Crystal	Space group	System	Method	Remark	Result	observed
Ni5CuAl4	P4/mmm	-	BEEF-vdW	-	volume 12 Å³/atom	-
La2Pd3PtAgGa3	Cm	(001) in-plane biaxial strain of -1%	PBEsol	-	lattice constant a 8.093 Å; lattice constant b 8.154 Å; lattice constant c 12.28 Å; density 9.629 g/cm³; mean distance to the nearest neighbour 2.657 Å; shortest distance from Pt to its first shell of neighbours 2.503 Å	-
YCo3Ni2	P6/mmm	120° spin structure	SOGGA	-	magnetic moment 0.0 μB/atom	-
Sc4Pt3Zn	P4/mmm	(001) in-plane biaxial strain of +1.6%	SG4	-	density of states within about 0.2 eV of the Fermi level 0.558 states/eV per atom; mean in-plane stress, positive in tension 2.707 GPa	-
In5Al3As5Sb3	R3m	on the lattice of In5Ga3As5Sb3	r2SCAN	-	mean distance to the nearest neighbour 2.612 Å; mean distance from the Al site to its 4 nearest neighbours 2.591 Å	-
Ti2WRu3Si3	Amm2	-	PET-OMat-S (machine-learned potential)	-	bulk modulus 212 GPa	-
CoNiCu	I4mm	-	PBEsol	-	formation energy 0.1 eV/atom	-
Ni5Ge	C2/m	+2% biaxial strain in the (100) plane, other dimensions held	PET-OMat-S (machine-learned potential)	-	energy relative to the unstrained cell 11.41 meV/atom; mean in-plane stress, positive in tension 7.785 GPa	-
Al2Ga2PAs3	F-43m	-	PBEsol	-	bulk modulus 74 GPa	-
Pb2Se3	R-3c	-	r2SCAN+rVV10	-	density of states within about 0.2 eV of the Fermi level 0.806 states/eV per atom	-
4H-SiC	P63mc	strained +3% in shear between [1-100] and [11-20]	GW (G0W0 from r2SCAN)	-	calculated band gap 3.1 eV	unstrained SiC (4H, P63mc): band gap 3.3 eV
Nb2CoSb	P21/m	-	PBEsol+SOC	-	magnetic moment 0.2 μB/atom	-
SrPd2B2	Fddd	-	PET-OMat-S (machine-learned potential)	-	shear modulus (Hill average) 28.53 GPa; Young's modulus (Hill average) 79.18 GPa; Poisson's ratio (Hill average) 0.388; longitudinal speed of sound in a polycrystal 4.867 km/s; transverse speed of sound in a polycrystal 2.086 km/s; elastic Debye temperature 276.7 K	-
VW3	Immm	under biaxial strain of -2.4% in the (010) plane, other dimensions fixed	r2SCAN	-	mean distance to the nearest neighbour 2.631 Å; shortest distance from V to its first shell of neighbours 2.623 Å; longest distance from V to its first shell of neighbours 2.689 Å	-
C10H6Br2AgI4N2	P-1	pressurized to 2 GPa	LDA	doubtful: the average over energy may be far from the value at the Fermi level itself, and can even change the other way	density of states within about 0.4 eV of the Fermi level 0.120 states/eV per atom	-
Cd2InSbO6	R3	uniaxial strain ∥ [0001]: +2.25%, transverse dimensions constant	sX-LDA	-	calculated smallest direct gap 2.075 eV	-